Relaxed structures from a DFT study of an adlayer of chd on Ir(100)

They can include metastable forms and reference structures, such as a clean host or a free molecule. Learned potentials proposed many of the starting structures, and made any amorphous part.

A slab (C18H24Ir80), relaxed in rev-vdW-DF2 with the first 48 atoms held:
122
Lattice="10.9144 0 0 0 10.9144 0 0 0 27.5" pbc="T T F"
Ir 0 0 6
Ir 2.729 0 6
Ir 5.457 0 6
Ir 8.186 0 6
Ir 0 2.729 6
Ir 2.729 2.729 6
Ir 5.457 2.729 6
Ir 8.186 2.729 6
Ir 0 5.457 6
Ir 2.729 5.457 6
Ir 5.457 5.457 6
Ir 8.186 5.457 6
Ir 0 8.186 6
Ir 2.729 8.186 6
Ir 5.457 8.186 6
Ir 8.186 8.186 6
Ir 1.364 1.364 7.929
Ir 4.093 1.364 7.929
Ir 6.822 1.364 7.929
Ir 9.55 1.364 7.929
Ir 1.364 4.093 7.929
Ir 4.093 4.093 7.929
Ir 6.822 4.093 7.929
Ir 9.55 4.093 7.929
Ir 1.364 6.822 7.929
Ir 4.093 6.822 7.929
Ir 6.822 6.822 7.929
Ir 9.55 6.822 7.929
Ir 1.364 9.55 7.929
Ir 4.093 9.55 7.929
Ir 6.822 9.55 7.929
Ir 9.55 9.55 7.929
Ir 0 0 9.859
Ir 2.729 0 9.859
Ir 5.457 0 9.859
Ir 8.186 0 9.859
Ir 0 2.729 9.859
Ir 2.729 2.729 9.859
Ir 5.457 2.729 9.859
Ir 8.186 2.729 9.859
Ir 0 5.457 9.859
Ir 2.729 5.457 9.859
Ir 5.457 5.457 9.859
Ir 8.186 5.457 9.859
Ir 0 8.186 9.859
Ir 2.729 8.186 9.859
Ir 5.457 8.186 9.859
Ir 8.186 8.186 9.859
Ir 1.369 1.362 11.8
Ir 4.083 1.361 11.822
Ir 6.823 1.364 11.813
Ir 9.548 1.365 11.834
Ir 1.36 4.1 11.826
Ir 4.088 4.096 11.818
Ir 6.828 4.096 11.831
Ir 9.547 4.079 11.842
Ir 1.359 6.822 11.813
Ir 4.106 6.823 11.798
Ir 6.818 6.823 11.838
Ir 9.54 6.82 11.805
Ir 1.357 9.544 11.83
Ir 4.087 9.547 11.825
Ir 6.827 9.549 11.835
Ir 9.543 9.561 11.84
Ir 5.439 0.011 13.628
Ir 5.452 2.722 13.62
Ir 8.199 5.468 13.647
Ir 10.899 5.473 13.642
Ir 10.895 8.169 13.642
Ir 0.028 0.023 13.665
Ir 8.157 0.015 13.711
Ir 0.049 2.72 13.674
Ir 2.729 2.733 13.672
Ir 8.159 2.711 13.701
Ir 5.445 5.441 13.678
Ir 2.746 5.486 13.66
Ir 2.743 8.15 13.66
Ir 5.45 8.195 13.691
Ir 8.196 8.175 13.65
Ir 2.715 10.9 13.697
C 0.688 0.642 15.633
C 3.444 6.056 15.643
C 3.421 7.548 15.633
C 0.778 2.136 15.651
C 2.153 2.719 15.728
C 4.796 5.417 15.724
C 4.761 8.211 15.725
C 2.005 10.849 15.733
H 5.859 0.393 15.782
C 8.017 0.596 15.779
C 8.202 2.083 15.773
H 4.631 9.279 15.932
H 1.83 9.786 15.936
H 9.245 2.365 15.956
H 2.076 3.783 15.98
H 4.705 4.347 15.952
H 8.882 0.066 16.21
H 4.192 2.209 16.246
H 10.814 0.241 16.291
H 0.056 2.63 16.322
H 2.665 5.618 16.289
H 6.838 5.804 16.313
H 2.635 7.968 16.284
C 6.735 0.139 16.446
C 3.176 2.027 16.632
C 7.321 2.883 16.642
H 7.4 3.966 16.553
C 5.823 6.069 16.649
H 6.739 9.965 16.561
C 5.704 7.59 16.747
H 6.704 8.046 16.675
C 2.926 0.525 16.79
H 3.872 10.881 16.827
C 6.56 2.333 17.607
H 3.14 2.517 17.624
H 5.703 5.62 17.654
H 5.305 7.866 17.744
H 2.425 0.34 17.762
C 6.485 0.848 17.784
H 5.508 0.547 18.197
H 6.006 2.977 18.297
H 7.237 0.515 18.527

A slab (C18H24Ir80), relaxed in rev-vdW-DF2 with the first 48 atoms held:
122
Lattice="10.9144 0 0 0 10.9144 0 0 0 27.5" pbc="T T F"
Ir 0 0 6
Ir 2.729 0 6
Ir 5.457 0 6
Ir 8.186 0 6
Ir 0 2.729 6
Ir 2.729 2.729 6
Ir 5.457 2.729 6
Ir 8.186 2.729 6
Ir 0 5.457 6
Ir 2.729 5.457 6
Ir 5.457 5.457 6
Ir 8.186 5.457 6
Ir 0 8.186 6
Ir 2.729 8.186 6
Ir 5.457 8.186 6
Ir 8.186 8.186 6
Ir 1.364 1.364 7.929
Ir 4.093 1.364 7.929
Ir 6.822 1.364 7.929
Ir 9.55 1.364 7.929
Ir 1.364 4.093 7.929
Ir 4.093 4.093 7.929
Ir 6.822 4.093 7.929
Ir 9.55 4.093 7.929
Ir 1.364 6.822 7.929
Ir 4.093 6.822 7.929
Ir 6.822 6.822 7.929
Ir 9.55 6.822 7.929
Ir 1.364 9.55 7.929
Ir 4.093 9.55 7.929
Ir 6.822 9.55 7.929
Ir 9.55 9.55 7.929
Ir 0 0 9.859
Ir 2.729 0 9.859
Ir 5.457 0 9.859
Ir 8.186 0 9.859
Ir 0 2.729 9.859
Ir 2.729 2.729 9.859
Ir 5.457 2.729 9.859
Ir 8.186 2.729 9.859
Ir 0 5.457 9.859
Ir 2.729 5.457 9.859
Ir 5.457 5.457 9.859
Ir 8.186 5.457 9.859
Ir 0 8.186 9.859
Ir 2.729 8.186 9.859
Ir 5.457 8.186 9.859
Ir 8.186 8.186 9.859
Ir 1.368 1.365 11.826
Ir 4.113 1.365 11.813
Ir 6.83 1.364 11.831
Ir 9.534 1.363 11.799
Ir 1.365 4.085 11.85
Ir 4.086 4.101 11.838
Ir 6.824 4.091 11.814
Ir 9.553 4.097 11.827
Ir 1.379 6.82 11.803
Ir 4.079 6.822 11.842
Ir 6.812 6.822 11.796
Ir 9.549 6.821 11.807
Ir 4.084 9.544 11.842
Ir 9.552 9.546 11.828
Ir 1.366 9.556 11.846
Ir 6.821 9.553 11.815
Ir 5.473 2.745 13.639
Ir 5.471 5.465 13.641
Ir 8.165 5.477 13.627
Ir 5.471 8.174 13.64
Ir 8.164 8.165 13.627
Ir 5.482 10.904 13.643
Ir 2.763 0.032 13.693
Ir 10.886 0.032 13.66
Ir 2.774 2.696 13.683
Ir 8.195 2.745 13.681
Ir 10.877 2.7 13.668
Ir 0.006 5.488 13.668
Ir 2.709 5.451 13.706
Ir 0.006 8.154 13.664
Ir 2.709 8.195 13.707
Ir 8.198 10.892 13.693
C 10.239 0.611 15.635
C 10.2 2.113 15.649
C 2.892 2.101 15.747
C 8.841 2.735 15.728
C 1.988 5.441 15.741
C 0.636 6.079 15.655
C 0.63 7.571 15.651
C 1.978 8.218 15.737
C 8.903 10.852 15.726
H 5.084 0.229 15.783
C 2.946 0.601 15.754
H 9.03 9.777 15.929
H 1.891 2.451 16.043
H 8.925 3.808 15.959
H 1.866 4.379 15.967
H 1.85 9.282 15.952
H 2.033 0.183 16.207
H 0.098 0.187 16.299
H 6.807 2.349 16.32
H 0.035 2.573 16.316
H 10.765 5.627 16.285
H 10.756 8.018 16.282
C 4.178 0.028 16.427
H 4.07 3.862 16.38
C 3.926 2.797 16.546
H 3.994 5.723 16.513
H 4.108 9.855 16.521
C 7.819 2.073 16.649
H 3.968 7.981 16.554
H 6.992 0.043 16.709
C 2.972 6.072 16.724
C 2.952 7.599 16.734
C 7.966 0.55 16.755
C 4.583 2.184 17.549
H 8.397 0.296 17.745
H 7.941 2.524 17.654
H 2.716 5.684 17.729
H 2.656 7.962 17.739
C 4.447 0.711 17.774
H 5.352 0.296 18.245
H 5.253 2.762 18.192
H 3.613 0.49 18.472

A slab (C18H24Ir80), relaxed in rev-vdW-DF2 with the first 48 atoms held:
122
Lattice="10.9144 0 0 0 10.9144 0 0 0 27.5" pbc="T T F"
Ir 0 0 6
Ir 2.729 0 6
Ir 5.457 0 6
Ir 8.186 0 6
Ir 0 2.729 6
Ir 2.729 2.729 6
Ir 5.457 2.729 6
Ir 8.186 2.729 6
Ir 0 5.457 6
Ir 2.729 5.457 6
Ir 5.457 5.457 6
Ir 8.186 5.457 6
Ir 0 8.186 6
Ir 2.729 8.186 6
Ir 5.457 8.186 6
Ir 8.186 8.186 6
Ir 1.364 1.364 7.929
Ir 4.093 1.364 7.929
Ir 6.822 1.364 7.929
Ir 9.55 1.364 7.929
Ir 1.364 4.093 7.929
Ir 4.093 4.093 7.929
Ir 6.822 4.093 7.929
Ir 9.55 4.093 7.929
Ir 1.364 6.822 7.929
Ir 4.093 6.822 7.929
Ir 6.822 6.822 7.929
Ir 9.55 6.822 7.929
Ir 1.364 9.55 7.929
Ir 4.093 9.55 7.929
Ir 6.822 9.55 7.929
Ir 9.55 9.55 7.929
Ir 0 0 9.859
Ir 2.729 0 9.859
Ir 5.457 0 9.859
Ir 8.186 0 9.859
Ir 0 2.729 9.859
Ir 2.729 2.729 9.859
Ir 5.457 2.729 9.859
Ir 8.186 2.729 9.859
Ir 0 5.457 9.859
Ir 2.729 5.457 9.859
Ir 5.457 5.457 9.859
Ir 8.186 5.457 9.859
Ir 0 8.186 9.859
Ir 2.729 8.186 9.859
Ir 5.457 8.186 9.859
Ir 8.186 8.186 9.859
Ir 1.36 1.366 11.814
Ir 4.095 1.355 11.79
Ir 6.836 1.361 11.834
Ir 9.548 1.369 11.804
Ir 1.352 4.086 11.828
Ir 4.1 4.09 11.796
Ir 6.837 4.086 11.826
Ir 9.558 4.109 11.849
Ir 1.378 6.816 11.817
Ir 4.101 6.824 11.825
Ir 6.811 6.825 11.804
Ir 9.565 6.821 11.836
Ir 4.077 9.534 11.834
Ir 9.555 9.55 11.842
Ir 1.353 9.558 11.828
Ir 6.828 9.555 11.834
Ir 2.742 0.023 13.637
Ir 5.441 0.019 13.632
Ir 2.749 2.713 13.63
Ir 5.439 2.71 13.623
Ir 2.765 5.398 13.604
Ir 10.898 0.039 13.679
Ir 8.197 2.738 13.686
Ir 10.897 2.716 13.683
Ir 5.46 5.436 13.667
Ir 0.062 5.491 13.729
Ir 8.149 5.488 13.678
Ir 0.017 8.18 13.703
Ir 2.754 8.205 13.685
Ir 5.467 8.207 13.684
Ir 8.162 8.152 13.669
Ir 8.197 10.908 13.703
H 2.356 7.652 15.326
C 1.122 7.663 15.436
C 7.365 6.058 15.645
C 0.781 6.198 15.644
C 7.43 7.553 15.637
C 10.22 0.656 15.651
C 10.184 2.147 15.659
C 8.822 2.763 15.735
C 6.001 5.45 15.726
C 6.104 8.242 15.729
C 8.887 10.89 15.745
H 1.69 5.6 15.873
H 6.24 9.312 15.933
H 8.915 3.831 15.958
H 6.076 4.38 15.97
H 9.041 9.827 15.967
H 0.092 0.241 16.299
H 0.046 2.611 16.292
H 8.105 5.585 16.308
H 3.962 5.852 16.3
H 8.219 7.959 16.297
H 6.787 2.399 16.37
H 9.751 6.508 16.49
H 1.288 9.598 16.455
C 4.976 6.122 16.639
C 0.99 8.558 16.608
H 6.934 0.118 16.682
C 7.807 2.113 16.674
C 5.14 7.645 16.744
H 4.17 8.163 16.692
C 7.927 0.588 16.76
C 10.69 6.017 16.774
H 10.482 4.947 16.931
H 5.084 5.671 17.645
H 7.959 2.553 17.68
H 5.562 7.891 17.74
H 8.321 0.307 17.758
C 0.634 8.109 17.826
C 0.267 6.676 18.072
H 1.139 6.129 18.481
H 0.618 8.806 18.669
H 10.396 6.607 18.844

A slab (C24H32Ir80), relaxed in rev-vdW-DF2 with the first 48 atoms held:
136
Lattice="10.9144 0 0 0 10.9144 0 0 0 27.5" pbc="T T F"
Ir 0 0 6
Ir 2.729 0 6
Ir 5.457 0 6
Ir 8.186 0 6
Ir 0 2.729 6
Ir 2.729 2.729 6
Ir 5.457 2.729 6
Ir 8.186 2.729 6
Ir 0 5.457 6
Ir 2.729 5.457 6
Ir 5.457 5.457 6
Ir 8.186 5.457 6
Ir 0 8.186 6
Ir 2.729 8.186 6
Ir 5.457 8.186 6
Ir 8.186 8.186 6
Ir 1.364 1.364 7.929
Ir 4.093 1.364 7.929
Ir 6.822 1.364 7.929
Ir 9.55 1.364 7.929
Ir 1.364 4.093 7.929
Ir 4.093 4.093 7.929
Ir 6.822 4.093 7.929
Ir 9.55 4.093 7.929
Ir 1.364 6.822 7.929
Ir 4.093 6.822 7.929
Ir 6.822 6.822 7.929
Ir 9.55 6.822 7.929
Ir 1.364 9.55 7.929
Ir 4.093 9.55 7.929
Ir 6.822 9.55 7.929
Ir 9.55 9.55 7.929
Ir 0 0 9.859
Ir 2.729 0 9.859
Ir 5.457 0 9.859
Ir 8.186 0 9.859
Ir 0 2.729 9.859
Ir 2.729 2.729 9.859
Ir 5.457 2.729 9.859
Ir 8.186 2.729 9.859
Ir 0 5.457 9.859
Ir 2.729 5.457 9.859
Ir 5.457 5.457 9.859
Ir 8.186 5.457 9.859
Ir 0 8.186 9.859
Ir 2.729 8.186 9.859
Ir 5.457 8.186 9.859
Ir 8.186 8.186 9.859
Ir 1.369 1.362 11.8
Ir 4.082 1.361 11.818
Ir 6.818 1.364 11.805
Ir 9.55 1.364 11.834
Ir 1.355 4.108 11.843
Ir 4.087 4.091 11.812
Ir 6.826 4.09 11.817
Ir 1.357 6.821 11.828
Ir 4.108 6.824 11.794
Ir 6.818 6.824 11.825
Ir 9.537 6.821 11.814
Ir 1.354 9.537 11.845
Ir 4.088 9.55 11.82
Ir 6.827 9.556 11.824
Ir 9.553 4.084 11.852
Ir 9.55 9.557 11.852
Ir 5.441 0.012 13.625
Ir 5.452 2.721 13.616
Ir 8.173 5.459 13.637
Ir 8.164 8.181 13.643
Ir 0.03 0.031 13.67
Ir 8.155 0.024 13.708
Ir 0.046 2.705 13.678
Ir 2.73 2.733 13.675
Ir 8.152 2.713 13.693
Ir 5.457 5.439 13.667
Ir 2.774 5.482 13.654
Ir 10.875 5.49 13.704
Ir 2.764 8.147 13.654
Ir 5.455 8.198 13.691
Ir 10.882 8.158 13.707
Ir 2.722 10.901 13.697
C 0.704 0.621 15.635
C 3.483 6.04 15.633
C 3.433 7.537 15.618
C 0.769 2.118 15.653
C 2.137 2.721 15.728
C 4.842 5.42 15.715
C 4.765 8.214 15.724
C 2.033 10.851 15.734
H 5.872 0.355 15.811
C 8.02 0.62 15.77
C 8.165 2.112 15.761
C 10.846 6.108 15.775
C 10.761 7.613 15.779
H 8.626 8.017 15.85
H 4.621 9.281 15.932
H 1.883 9.785 15.942
H 9.202 2.406 15.966
H 2.047 3.784 15.98
H 4.759 4.35 15.95
H 0.95 5.767 16.013
H 8.908 0.134 16.201
H 0.76 8.064 16.2
H 10.843 0.214 16.308
H 4.182 2.245 16.257
H 0.045 2.583 16.341
H 2.744 5.589 16.317
H 6.881 5.889 16.257
H 2.663 7.94 16.298
C 6.764 0.127 16.459
H 7.274 3.969 16.514
H 9.809 4.304 16.508
C 9.539 8.175 16.487
C 3.167 2.047 16.638
C 7.254 2.886 16.625
C 9.877 5.387 16.627
C 5.865 6.088 16.632
H 9.64 9.261 16.613
H 6.8 9.952 16.571
H 3.898 0 16.833
C 2.942 0.542 16.794
C 5.665 7.595 16.782
H 6.638 8.103 16.808
C 6.532 2.316 17.609
H 3.116 2.536 17.63
H 5.803 5.604 17.627
C 9.194 5.993 17.618
H 2.442 0.347 17.766
C 6.523 0.83 17.801
C 9.277 7.474 17.826
H 5.179 7.808 17.758
H 5.569 0.494 18.241
H 5.948 2.942 18.291
H 8.57 5.396 18.289
H 8.351 7.86 18.285
H 7.308 0.53 18.525
H 10.09 7.718 18.541

A slab (C24H32Ir80), relaxed in rev-vdW-DF2 with the first 48 atoms held:
136
Lattice="10.9144 0 0 0 10.9144 0 0 0 27.5" pbc="T T F"
Ir 0 0 6
Ir 2.729 0 6
Ir 5.457 0 6
Ir 8.186 0 6
Ir 0 2.729 6
Ir 2.729 2.729 6
Ir 5.457 2.729 6
Ir 8.186 2.729 6
Ir 0 5.457 6
Ir 2.729 5.457 6
Ir 5.457 5.457 6
Ir 8.186 5.457 6
Ir 0 8.186 6
Ir 2.729 8.186 6
Ir 5.457 8.186 6
Ir 8.186 8.186 6
Ir 1.364 1.364 7.929
Ir 4.093 1.364 7.929
Ir 6.822 1.364 7.929
Ir 9.55 1.364 7.929
Ir 1.364 4.093 7.929
Ir 4.093 4.093 7.929
Ir 6.822 4.093 7.929
Ir 9.55 4.093 7.929
Ir 1.364 6.822 7.929
Ir 4.093 6.822 7.929
Ir 6.822 6.822 7.929
Ir 9.55 6.822 7.929
Ir 1.364 9.55 7.929
Ir 4.093 9.55 7.929
Ir 6.822 9.55 7.929
Ir 9.55 9.55 7.929
Ir 0 0 9.859
Ir 2.729 0 9.859
Ir 5.457 0 9.859
Ir 8.186 0 9.859
Ir 0 2.729 9.859
Ir 2.729 2.729 9.859
Ir 5.457 2.729 9.859
Ir 8.186 2.729 9.859
Ir 0 5.457 9.859
Ir 2.729 5.457 9.859
Ir 5.457 5.457 9.859
Ir 8.186 5.457 9.859
Ir 0 8.186 9.859
Ir 2.729 8.186 9.859
Ir 5.457 8.186 9.859
Ir 8.186 8.186 9.859
Ir 1.36 1.356 11.818
Ir 4.089 1.36 11.805
Ir 6.817 1.355 11.817
Ir 9.546 1.36 11.805
Ir 1.345 4.1 11.824
Ir 4.103 4.107 11.835
Ir 6.802 4.1 11.823
Ir 9.56 4.107 11.835
Ir 1.36 6.817 11.805
Ir 4.088 6.813 11.818
Ir 6.817 6.817 11.805
Ir 9.546 6.813 11.818
Ir 1.374 9.564 11.835
Ir 4.073 9.557 11.824
Ir 6.832 9.564 11.835
Ir 9.531 9.557 11.823
Ir 2.714 2.727 13.588
Ir 8.17 2.728 13.588
Ir 5.442 8.184 13.588
Ir 10.899 8.184 13.588
Ir 2.733 0.043 13.725
Ir 8.19 0.041 13.724
Ir 5.442 2.701 13.693
Ir 10.899 2.702 13.695
Ir 2.756 5.435 13.718
Ir 8.213 5.435 13.718
Ir 0.004 5.499 13.725
Ir 5.462 5.499 13.724
Ir 2.713 8.158 13.694
Ir 8.17 8.159 13.694
Ir 0.027 10.892 13.719
Ir 5.485 10.892 13.718
H 3.313 3.12 15.612
H 8.734 3.084 15.587
H 0.568 8.557 15.6
H 6.02 8.559 15.601
C 1.766 5.207 15.725
C 7.226 5.21 15.724
C 4.492 10.667 15.725
C 9.959 10.668 15.725
C 3.099 0.165 15.849
C 8.561 0.152 15.849
C 0.072 0.738 15.765
C 5.53 0.726 15.765
C 5.252 2.178 15.772
C 10.695 2.187 15.774
C 0.371 5.614 15.849
C 5.83 5.615 15.849
C 2.8 6.185 15.766
C 8.258 6.191 15.765
C 2.517 7.636 15.774
C 7.972 7.641 15.774
H 2.007 4.197 16.046
H 7.469 4.201 16.047
H 4.729 9.656 16.046
H 10.205 9.66 16.052
H 1.013 0.41 16.174
H 6.468 0.388 16.177
H 6.07 2.738 16.247
H 5.222 4.787 16.237
H 10.677 4.788 16.237
H 3.739 5.851 16.178
H 9.197 5.857 16.174
H 7.955 10.237 16.235
H 2.487 10.255 16.239
H 0.588 2.753 16.259
H 3.33 8.199 16.253
H 8.785 8.203 16.254
C 3.897 2.548 16.375
C 9.33 2.542 16.366
C 1.158 8 16.371
C 6.612 8.002 16.371
C 8.504 1.349 16.812
C 3.049 1.365 16.808
C 0.32 6.812 16.811
C 5.776 6.812 16.811
H 2.032 1.715 17.025
H 7.485 1.685 17.04
H 4.758 7.154 17.034
H 10.216 7.156 17.033
H 4.024 3.248 17.223
H 9.438 3.262 17.199
H 1.276 8.71 17.211
H 6.729 8.712 17.212
H 3.441 0.975 17.771
H 8.912 0.965 17.77
H 0.72 6.425 17.771
H 6.178 6.426 17.771

A slab (C24H32Ir80), relaxed in rev-vdW-DF2 with the first 48 atoms held:
136
Lattice="10.9144 0 0 0 10.9144 0 0 0 27.5" pbc="T T F"
Ir 0 0 6
Ir 2.729 0 6
Ir 5.457 0 6
Ir 8.186 0 6
Ir 0 2.729 6
Ir 2.729 2.729 6
Ir 5.457 2.729 6
Ir 8.186 2.729 6
Ir 0 5.457 6
Ir 2.729 5.457 6
Ir 5.457 5.457 6
Ir 8.186 5.457 6
Ir 0 8.186 6
Ir 2.729 8.186 6
Ir 5.457 8.186 6
Ir 8.186 8.186 6
Ir 1.364 1.364 7.929
Ir 4.093 1.364 7.929
Ir 6.822 1.364 7.929
Ir 9.55 1.364 7.929
Ir 1.364 4.093 7.929
Ir 4.093 4.093 7.929
Ir 6.822 4.093 7.929
Ir 9.55 4.093 7.929
Ir 1.364 6.822 7.929
Ir 4.093 6.822 7.929
Ir 6.822 6.822 7.929
Ir 9.55 6.822 7.929
Ir 1.364 9.55 7.929
Ir 4.093 9.55 7.929
Ir 6.822 9.55 7.929
Ir 9.55 9.55 7.929
Ir 0 0 9.859
Ir 2.729 0 9.859
Ir 5.457 0 9.859
Ir 8.186 0 9.859
Ir 0 2.729 9.859
Ir 2.729 2.729 9.859
Ir 5.457 2.729 9.859
Ir 8.186 2.729 9.859
Ir 0 5.457 9.859
Ir 2.729 5.457 9.859
Ir 5.457 5.457 9.859
Ir 8.186 5.457 9.859
Ir 0 8.186 9.859
Ir 2.729 8.186 9.859
Ir 5.457 8.186 9.859
Ir 8.186 8.186 9.859
Ir 1.365 1.366 11.833
Ir 4.098 1.356 11.803
Ir 6.834 1.36 11.82
Ir 9.547 1.365 11.799
Ir 1.356 4.079 11.837
Ir 4.098 4.09 11.8
Ir 6.836 4.094 11.812
Ir 9.557 4.11 11.835
Ir 1.376 6.816 11.816
Ir 4.101 6.829 11.828
Ir 6.813 6.826 11.798
Ir 9.566 6.821 11.827
Ir 4.074 9.542 11.845
Ir 6.828 9.548 11.824
Ir 9.559 9.544 11.837
Ir 1.359 9.562 11.847
Ir 5.475 0.014 13.628
Ir 5.461 2.723 13.611
Ir 2.768 5.418 13.603
Ir 2.755 0.036 13.715
Ir 10.882 0.039 13.673
Ir 2.762 2.715 13.685
Ir 8.18 2.736 13.669
Ir 10.862 2.721 13.677
Ir 5.468 5.439 13.666
Ir 0.057 5.482 13.721
Ir 8.155 5.485 13.665
Ir 8.169 8.149 13.66
Ir 0.014 8.17 13.711
Ir 2.756 8.193 13.688
Ir 5.475 8.201 13.694
Ir 8.195 10.902 13.7
H 2.271 7.731 15.366
C 1.053 7.62 15.472
C 10.207 0.666 15.633
C 10.111 2.159 15.647
C 7.407 6.039 15.638
C 0.815 6.13 15.631
C 7.485 7.532 15.631
C 8.732 2.732 15.727
C 6.04 5.436 15.721
C 6.163 8.229 15.731
C 8.897 10.861 15.739
H 5.049 0.448 15.798
C 2.894 0.662 15.773
C 2.714 2.151 15.762
H 1.778 5.594 15.803
H 1.67 2.432 15.947
H 6.317 9.296 15.932
H 8.797 3.796 15.976
H 6.11 4.367 15.964
H 9.081 9.8 15.951
H 2.024 0.16 16.222
H 6.698 2.212 16.246
H 0.076 0.295 16.313
H 10.833 2.644 16.326
H 8.144 5.561 16.3
H 4.009 5.928 16.258
H 8.282 7.927 16.288
C 4.168 0.2 16.453
H 3.53 4.029 16.549
H 0.945 9.532 16.548
C 7.715 2.035 16.634
C 3.589 2.945 16.643
C 5.025 6.121 16.636
H 9.802 6.23 16.571
H 4.157 10.025 16.568
C 0.819 8.457 16.669
C 7.975 0.536 16.797
C 10.794 5.813 16.79
C 5.237 7.628 16.78
H 4.266 8.146 16.791
H 7.032 10.887 16.843
H 10.686 4.724 16.906
C 4.333 2.392 17.62
H 7.748 2.529 17.625
H 5.081 5.64 17.632
H 8.482 0.358 17.768
C 4.403 0.906 17.795
H 5.71 7.84 17.761
C 0.547 7.938 17.882
C 0.372 6.463 18.091
H 5.376 0.604 18.218
H 4.887 3.033 18.313
H 1.327 6.005 18.416
H 3.642 0.571 18.53
H 0.44 8.61 18.739
H 10.566 6.271 18.904

A slab (C24H32Ir80), relaxed in rev-vdW-DF2 with the first 48 atoms held:
136
Lattice="10.9144 0 0 0 10.9144 0 0 0 27.5" pbc="T T F"
Ir 0 0 6
Ir 2.729 0 6
Ir 5.457 0 6
Ir 8.186 0 6
Ir 0 2.729 6
Ir 2.729 2.729 6
Ir 5.457 2.729 6
Ir 8.186 2.729 6
Ir 0 5.457 6
Ir 2.729 5.457 6
Ir 5.457 5.457 6
Ir 8.186 5.457 6
Ir 0 8.186 6
Ir 2.729 8.186 6
Ir 5.457 8.186 6
Ir 8.186 8.186 6
Ir 1.364 1.364 7.929
Ir 4.093 1.364 7.929
Ir 6.822 1.364 7.929
Ir 9.55 1.364 7.929
Ir 1.364 4.093 7.929
Ir 4.093 4.093 7.929
Ir 6.822 4.093 7.929
Ir 9.55 4.093 7.929
Ir 1.364 6.822 7.929
Ir 4.093 6.822 7.929
Ir 6.822 6.822 7.929
Ir 9.55 6.822 7.929
Ir 1.364 9.55 7.929
Ir 4.093 9.55 7.929
Ir 6.822 9.55 7.929
Ir 9.55 9.55 7.929
Ir 0 0 9.859
Ir 2.729 0 9.859
Ir 5.457 0 9.859
Ir 8.186 0 9.859
Ir 0 2.729 9.859
Ir 2.729 2.729 9.859
Ir 5.457 2.729 9.859
Ir 8.186 2.729 9.859
Ir 0 5.457 9.859
Ir 2.729 5.457 9.859
Ir 5.457 5.457 9.859
Ir 8.186 5.457 9.859
Ir 0 8.186 9.859
Ir 2.729 8.186 9.859
Ir 5.457 8.186 9.859
Ir 8.186 8.186 9.859
Ir 1.367 1.367 11.822
Ir 4.082 1.36 11.791
Ir 6.827 1.359 11.83
Ir 9.563 1.369 11.811
Ir 1.352 4.094 11.811
Ir 4.109 4.1 11.808
Ir 6.84 4.082 11.842
Ir 9.547 4.1 11.85
Ir 1.368 6.817 11.805
Ir 4.112 6.828 11.825
Ir 6.824 6.827 11.806
Ir 9.561 6.815 11.825
Ir 4.09 9.535 11.829
Ir 9.547 9.548 11.833
Ir 1.355 9.551 11.815
Ir 6.83 9.561 11.854
Ir 0.003 0.004 13.632
Ir 0.018 2.731 13.643
Ir 5.424 2.695 13.649
Ir 2.767 5.43 13.596
Ir 2.717 0 13.669
Ir 5.398 0.029 13.674
Ir 8.221 0.029 13.696
Ir 2.732 2.749 13.674
Ir 8.21 2.695 13.704
Ir 0.052 5.479 13.723
Ir 5.48 5.451 13.687
Ir 8.169 5.479 13.683
Ir 0.01 8.181 13.699
Ir 2.757 8.192 13.663
Ir 5.484 8.198 13.71
Ir 8.183 8.153 13.671
H 2.327 7.826 15.342
C 1.092 7.654 15.423
C 4.644 0.629 15.643
C 4.736 2.125 15.615
H 1.965 5.683 15.638
C 0.941 6.153 15.572
C 7.536 7.535 15.65
C 3.261 0.059 15.731
C 3.426 2.845 15.703
C 6.086 5.453 15.74
C 7.461 6.043 15.658
C 6.214 8.237 15.742
C 8.201 0.612 15.769
C 8.278 2.114 15.771
H 10.405 2.534 15.865
H 3.601 3.912 15.891
H 7.181 0.267 15.992
H 6.162 4.386 15.983
H 6.377 9.3 15.951
H 3.316 9.912 16.006
H 1.227 0.609 16.223
H 7.359 2.564 16.177
H 5.363 0.158 16.335
H 5.513 2.51 16.299
H 8.207 5.558 16.309
H 8.337 7.931 16.297
H 4.064 5.889 16.374
C 9.484 2.683 16.491
H 0.795 9.562 16.477
H 9.24 9.727 16.517
C 2.241 0.781 16.618
H 9.362 3.766 16.604
C 0.833 8.483 16.622
C 9.158 10.809 16.639
H 10.039 5.994 16.727
C 5.092 6.134 16.685
C 2.489 2.284 16.758
H 1.541 2.844 16.757
C 0.191 5.737 16.83
C 5.27 7.653 16.788
H 4.298 8.17 16.76
H 0.265 4.65 16.955
H 2.265 0.305 17.618
C 9.823 0.509 17.635
H 2.971 2.487 17.738
H 5.221 5.678 17.687
C 9.738 1.991 17.836
C 0.7 7.946 17.85
H 5.718 7.9 17.772
C 0.734 6.463 18.07
H 10.666 2.377 18.293
H 1.771 6.13 18.281
H 10.44 10.834 18.32
H 8.925 2.241 18.547
H 0.55 8.604 18.711
H 0.141 6.187 18.957
